First-principles data

| Crystal | Theory | Remark | Shortest bond from adsorbate Mo to surface Mo [Å] | Shortest bond from adsorbate C to surface Mo [Å] | Shortest bond from adsorbate O to surface Mo [Å] | Shortest bond from adsorbate N to surface Mo [Å] | Mo-C bond length within the adsorbate [Å] | C-O bond length within the adsorbate [Å] |
|---|---|---|---|---|---|---|---|---|
| Mo(CO)(NO)(ads) on Mo(111) | rev-vdW-DF2 | some starts fell apart, so it may be short-lived | 2.64 | 2.22 | 2.29 | 2.04 | 1.98 | 1.27 |